At the r2SCAN+D3(BJ) level, Sr$_3$CaN$_2$Br$_2$ (space group No. 166) (remark: doubtful) shows a directional harmonic mean hole mass ⟨1/m$_h$*⟩⁻¹ of 2.424 m_0.
According to DFT-r2SCAN, Be2ZnSe3 (space group Cc) (+1.2% biaxial strain in the (001) plane) has an a-axis lattice constant of 6.595 Å, a unit-cell edge length b of 11.46 Å, a c lattice constant of 6.481 Å, a ρ$_{calc}$ of 4.607 g cm⁻³, a mean NN distance of 2.279 Å and a smallest first-neighbour distance of beryllium of 2.243 Å.
At the DFT-r2SCAN level, Ni$_2$SnSb (space group No. 166) (remark: doubtful: it relaxed to a cell whose proportions differ from the given one's by over 8%) shows a computed band gap of 0.0 eV.
At the MACE-MPA-0 (machine-learned potential) level, ordered Hg$_{0.25}$Mg$_{0.75}$O (space group No. 115) (remark: without LO-TO splitting) shows a highest Γ-point phonon frequency of 571 1/cm.
At the DFT-PBEsol level, Pd$_2$Si (space group No. 71) shows a bulk modulus K of 188 GPa.
According to DFT (LDA), SnSe (space group No. 156) (-2.4% biaxial strain in the (0001) plane) (remark: doubtful: it relaxed to a cell whose proportions differ from the given one's by over 8%) has a lowest Γ-point phonon frequency excluding acoustic modes (imaginary reported as negative) of 142.1 1/cm.
At the non-SCC DFTB (tight binding) level, BN (space group F-43m) (+3.6% uniaxial strain along [111], other dimensions held) shows a strain energy per atom of 14.86 meV/atom and a uniaxial tensile stress (negative in compression) of 19.12 GPa.
At the DD-RSH-CAM+SOC level, pyrochlore Lu2Ti2O7 (space group Fd-3m) (+0.5% biaxial strain in the (001) plane) shows a computed band gap of 5.4 eV.